Simulation summary

formula	symmetry	case	theory	remark	result
MgLu3N	#221	-	r2SCAN	without LO-TO splitting	highest phonon wavenumber at q = 0 (without LO–TO splitting) 355 cm⁻¹
Li4Cl3Br	#221	(001) in-plane biaxial strain of +2.4%	HSE06	-	lowest optical-branch frequency at the BZ center (negative for an imaginary mode) -47.45 cm⁻¹
LuScGe2O7	#5	using the LaScGe2O7 cell parameters	SevenNet-0+D3(BJ) (machine-learned potential)	-	lowest optical-branch frequency at the BZ center (negative for an imaginary mode) 68.58 cm⁻¹
Ta5NbCN2	#156	-	r2SCAN	-	phonon-limited basal-plane resistivity at 300 K 31.94 micro-ohm cm; 300 K lattice-scattering resistivity along c 34.18 micro-ohm cm; λe-ph 0.634; electronic mean free path at T = 300 K 4.017 nm